First-principles data

* CdHg$_3$S$_2$Te$_2$ (space group Amm2), neutral S-on-Te antisite defect (next to 4 Hg), 32 atoms per supercell, pure elements as reference: r2SCAN+SOC (remark: doubtful: it includes the strain energy of another functional's geometry) energy of formation 0.0 eV
* InGa$_4$Al$_2$As$_7$ (space group R3m), neutral As vacancy (site 3 of 7), 42 atoms per supercell, pure elements as reference: r²SCAN energy of formation 4.5 eV
* Y$_2$Ni$_3$ZnGa$_4$ (space group P$\bar{4}$m2), neutral Ni vacancy (5-fold site), 30 atoms per supercell, pure elements as reference: SevenNet-l3i5 (machine-learned potential) energy of formation 0.8 eV
* Be$_3$CdZn$_3$S$_7$ (space group R3m), neutral Be vacancy (site 1 of 3), 42 atoms per supercell, pure elements as reference: GGA-PBEsol energy of formation 4.3 eV
* Sr$_3$Cr$_2$O$_8$ (space group C2), neutral Sr vacancy (10-fold site), 26 atoms per supercell, pure elements as reference: GGA-PBEsol energy of formation 4.4 eV
* TlMnSbI6 (space group P312), neutral Li interstitial, 27-atom cell, from the pure elements: WC (remark: doubtful: it includes the strain energy of another functional's geometry) energy of formation -0.9 eV
* Fr2HgF6 (space group Fm-3m), neutral Fr vacancy, 36-atom cell, from the pure elements: HSE (remark: doubtful: it includes the strain energy of another functional's geometry) energy of formation 6.2 eV
* BaTiAs$_2$O$_8$ (space group P$\bar{3}$), neutral As vacancy, 36 atoms per supercell, pure elements as reference: HSE (remark: doubtful: it includes the strain energy of another functional's geometry) energy of formation 7.7 eV
* LuSBr (space group Pmmn), neutral S vacancy, 24 atoms per supercell, pure elements as reference: HSE06+D3(BJ) (remark: doubtful: it includes the strain energy of another functional's geometry) energy of formation 5.4 eV
* Pt5PdTe12 (space group C2/m), neutral Pt vacancy (site 2 of 3), 36-atom cell, from the pure elements: rev-vdW-DF2 (remark: doubtful: it includes the strain energy of another functional's geometry) energy of formation 1.9 eV
* Mg$_2$CdZnTe$_4$ (space group R3m), neutral Te vacancy (next to 1 Cd and 3 Zn), 32 atoms per supercell, pure elements as reference: HSE energy of formation 3.0 eV
* Ge$_5$Si$_7$ (space group Pm), neutral Ge vacancy (site 2 of 5), 24-site supercell, μ_Si at the Si-rich limit: r²SCAN energy of formation 3.1 eV
* Ti$_2$PtNiAl$_2$ (space group P$\bar{6}$m2), neutral Al-on-Pt antisite defect, 36 atoms per supercell, pure elements as reference: HSE (remark: doubtful: it includes the strain energy of another functional's geometry) energy of formation 2.0 eV
* LaPt$_2$Zn$_4$ (space group P4$_2$/mnm), neutral Pt-on-Zn antisite defect, 28 atoms per supercell, pure elements as reference: GGA-PBEsol energy of formation -0.4 eV
* Sr$_4$PbSe$_5$ (space group I4/m), neutral Sr vacancy, 30 atoms per supercell, pure elements as reference: HSE energy of formation 6.8 eV
* TaNb$_3$O$_{10}$ (space group P1), neutral O vacancy (site 10 of 10), 28 atoms per supercell, pure elements as reference: r2SCAN+rVV10 energy of formation 5.8 eV
* InGa5P3Sb3 (space group P1), neutral In-on-Sb antisite (site 3 of 3), 24-atom cell, from the pure elements: LDA (remark: doubtful: it includes the strain energy of another functional's geometry) energy of formation 0.9 eV
* W$_5$Mo$_7$ (space group P2/m), neutral C interstitial, 24-site supercell, μ_W at the W-rich limit: GGA-PBEsol energy of formation 1.6 eV
* Ti3In (space group Fm-3m), neutral Ti vacancy (next to 8 Ti), 32-atom cell, Ti-rich: r²SCAN energy of formation 1.3 eV
* Rb$_2$Li$_2$ZrTe$_4$ (space group C2), neutral Zr-on-Li antisite defect (site 2 of 2), 36 atoms per supercell, pure elements as reference: GGA-PBEsol energy of formation 1.4 eV
* K$_2$Li$_2$HfSe$_4$ (space group C2/m), neutral K vacancy, 27 atoms per supercell, pure elements as reference: r2SCAN+SOC (remark: doubtful: it includes the strain energy of another functional's geometry) energy of formation 3.3 eV
* AuInTe$_2$ (space group Pbcn), neutral Li interstitial, 32 atoms per supercell, pure elements as reference: MACE-MPA-0+D3(BJ) (machine-learned potential) energy of formation -1.1 eV
* TiMoAuAl (space group Pmmm), neutral Al-on-Ti antisite defect, 32 atoms per supercell, pure elements as reference: GGA-PBEsol energy of formation 0.4 eV
* Ba$_2$CuZnO$_4$ (space group P4/mmm), neutral H interstitial, 32 atoms per supercell, pure elements as reference: r²SCAN energy of formation 0.5 eV